{"formula": "hydrogen-covered germanium (110) surface", "case": "neutral Se atom on Ge's site, lateral cell area of 1.36 nm²", "xc": "r2SCAN+rVV10", "remark": "this method missed its lab check; includes a rearrangement of the surface", "segregation energy from the 6th to the 2nd atomic layer, negative if favorable [eV]": -0.46}
{"formula": "GaAs(111)B-2×2 free of foreign adsorbates", "case": "neutral Cd atom on Ga's site, lateral cell area of 1.66 nm²", "xc": "RPBE//r2SCAN+rVV10", "remark": "r2SCAN+rVV10 missed its lab check", "segregation energy from the 6th to the 2nd atomic layer, negative if favorable [eV]": -0.15, "ΔE(6→4), negative when favorable [eV]": -0.10}